When the (110) surface of Pd2Bi (space group Cmc21) (10.1 Å film) is calculated with DFT-r2SCAN, the mean nearest-neighbour distance is 2.720 Å, the vertical distance between the film's topmost and bottommost nuclei is 8.900 Å and the shortest interatomic distance d_min is 2.656 Å.
We ran DFT-HSE06 on an AlGa2Ni4Y(11-20) slab (space group R-3m) (film thickness 4.0 Å) and found that its calculated band gap Eg is 0.00 eV.
We ran DFT-r2SCAN on neutral antisite tantalum on the titanium sublattice in TaTi2Si6 (space group C222) (36-atom simulation cell) and found that its near-Fermi-level density of states (DOS, window half-width ≈ 0.4 eV) is 0.269 states/eV per atom.
We ran MEAM (force field) on the (100) surface of Co8Pt3 (space group C2/m) (7.8 Å film) and found that its specific surface energy is 2.25 J/m².
When Cl substituting for N in BaPdN (space group P42/mmc) (1 in 8) is calculated with r²SCAN-L (remark: doubtful: it includes the strain energy of another functional's geometry), the energy of substitution is -1.02 eV.
We ran optB86b-vdW on ScRu4Sn6 (space group I-42m) and found that its near-Fermi-level density of states (DOS, window half-width ≈ 0.4 eV) is 0.598 states/eV per atom.
We ran WC on a (001)-oriented film of RhLa3Se2 (approximately 9 Å thick, indexed in the ordered unit cell, with S on the outermost Se sites) and found that its near-Fermi-level density of states (DOS, window half-width ≈ 0.2 eV) is 0.716 states/eV per atom.
We ran DFT-r2SCAN on Br substituting for Mg in Mg2C3 (space group Pnnm) (1 in 16) and found that its energy of substitution is 4.05 eV.